N-doped Ag Σ5 (210)[001] symmetric tilt grain boundary (fcc), most stable interstitial site, one solute atom per 0.75 nm² | r²SCAN (remark: this method missed its lab check) | segregation energy with respect to the interstitial solute in bulk Ag (negative if bound): -0.42 eV